Calculated properties

With r²SCAN+rVV10 with HSE06 band edges, we obtain for hexagonal Ti(0001) on rhombohedral Ga2O3(0001) (remark: this method failed a lab check: a barrier's change between two metals on one substrate) a Φ_Bn of 0.463 eV and a Φ_Bp of 4.17 eV. Calculations on F-43m ScPdSb(100) on Pm-3m BaSnO3(100) with r²SCAN+rVV10 with HSE06 band edges yield an E_v(ScPdSb) - E_v(BaSnO3) of 3.16 eV and an E_c(ScPdSb) - E_c(BaSnO3) of 0.980 eV. With r²SCAN+rVV10 with HSE06 band edges, we obtain for P63mc AlN(0001)A on R-3m Ca2Pt3O8(0001) an E_v(AlN) - E_v(Ca2Pt3O8) of 0.458 eV and an E_c(AlN) - E_c(Ca2Pt3O8) of 3.14 eV. Calculations on body-centered cubic Ta(100) on zinc-blende BN(110) with r²SCAN+rVV10 with HSE06 band edges (remark: this method failed a lab check: a barrier's change between two metals on one substrate) yield a Φ_Bn of 3.00 eV and a Φ_Bp of 2.79 eV. Calculations on cubic Si(100) with a tetragonal BaHfN2(001) overlayer with r²SCAN+rVV10 with HSE06 band edges yield an E_v(BaHfN2) - E_v(Si) of -0.406 eV and an E_c(BaHfN2) - E_c(Si) of 0.620 eV. With r²SCAN+rVV10, we obtain for the TiO2(112) [I41/amd]/rhombohedral Bi2Te3(0001) interface a W_sep of 0.232 J m⁻², a closest atomic contact across the interface of 3.19 angstrom and a dipole-induced potential shift at the interface of 0.367 eV. With r²SCAN+rVV10, we obtain for the palmierite-type Sr3V2O8(0001)/cubic SrTiO3(100) interface, lattice match 2 a W_sep of 1.10 J m⁻², a closest atomic contact across the interface of 1.99 angstrom and a dipole-induced potential shift at the interface of -2.52 eV. Calculations on the 2D heterostructure CF/GeS with r²SCAN+rVV10 with HSE06 band edges yield an E_c(CF) - E_c(GeS) of -0.957 eV.